formula	symmetry	theory	shear modulus [GPa]	Young's modulus [GPa]	Poisson ratio	density [g/cm³]	hydrostatic bulk modulus [GPa]	universal anisotropy index
manganoquadratite (AgMnAsS3)	-	DFT (r2SCAN)	17.3	46.4	0.34	4.66	48.6	0.62
CaY3Si8	P-4m2, No. 115	DFT (r2SCAN)	34.3	90.4	0.32	3.74	75.5	0.70
Zr2Ni4AlSb	P-3m1	DFT (r2SCAN)	75.5	196	0.30	7.74	159	0.12
BaRh4Bi12	Im-3, No. 204	r2SCAN+rVV10	36.8	95.9	0.30	10.9	80.2	0.49